DFT results

Ti6C2N (space group P42/mnm) by r2SCAN → abs. cross section per particle volume (small sphere in water, 400–700 nm) 14 μm²/μm³, abs. cross section per particle volume (small sphere in water, 700–1350 nm) 6.8 μm²/μm³
orthorhombic intermetallic ZrBeCd (space group Cmcm) by r2SCAN → abs. cross section per particle volume (small sphere in water, 400–700 nm) 12 μm²/μm³, abs. cross section per particle volume (small sphere in water, 700–1350 nm) 3.5 μm²/μm³